Cu2ZnSiTe3S (space group No. 8), conduction electrons by r²SCAN + SOC (remark: The undoped crystal's own electrons and holes change the coefficient by 10 μV/K or more up to 10¹⁸ per cm³ at 600 K and up to 10¹⁹ at 900 K, and the second set's often at heavier doping and lower temperature too. Those values hang on the gap, and on giving electrons and holes the same relaxation time. r2SCAN usually makes a gap too narrow. HSE06 gives these bands a gap of 1.02 eV) => absolute Seebeck coefficient S(T = 300 K) at doping level N = 1e+18 cm⁻³ -327 μV/K, absolute Seebeck coefficient S(T = 300 K) at doping level N = 1e+19 cm⁻³ -150 μV/K, absolute Seebeck coefficient S(T = 300 K) at doping level N = 1e+20 cm⁻³ -56 μV/K
MnSc2S4 (space group No. 12), at a temperature of 600 K by r2SCAN => ω at 50% κph accumulation (100 nm grains) 77 cm⁻¹, ω at 90% κph accumulation (100 nm grains) 260 cm⁻¹